r²SCAN run on Sr2HfFeO6 (Fm-3m) (remark: doubtful: the run may have ended in a false, metastable or unconverged electronic or spin state) finished: VRH Young's modulus = 248.4 GPa, C11 = 299.8 GPa, C12 = 37.31 GPa
GGA-PBEsol run on LuInCr2O8 (P-3m1) (remark: doubtful: the pseudopotential, basis or grid may have caused an error) finished: VRH Young's modulus = 41.06 GPa, C13 = 21.97 GPa, C33 = 43.61 GPa
GGA-PBEsol run on Co2AgCu (P4mm) finished: VRH Young's modulus = 178.3 GPa, C11 = 274.8 GPa, C12 = 93.18 GPa, C13 = 144.7 GPa, C33 = 205.7 GPa, C44 = 90.40 GPa
GGA-PBEsol run on MnCdZn2 (I4/mmm) finished: VRH Young's modulus = 94.64 GPa, maximum zone-centre vibrational frequency of the computational cell = 204.4 cm^-1, polycrystalline Poisson's ratio ν (Hill average) = 0.328, aggregate compressional wave velocity VP = 4.126 km/s, speed of sound (shear waves, polycrystal) = 2.089 km/s, θD from the mean sound velocity = 281.7 K
GGA-PBEsol run on BaPb3S4 (P4/mmm) (remark: doubtful: the cell is unstable against strain in DFT) finished: VRH Young's modulus = 55.20 GPa, polycrystalline Poisson's ratio ν (Hill average) = 0.334
GGA-PBEsol run on Sc4CoCu3 (P4/mmm) finished: VRH Young's modulus = 117.2 GPa, C11 = 155.0 GPa, C12 = 75.94 GPa, C13 = 80.56 GPa, C33 = 149.4 GPa, C44 = 50.35 GPa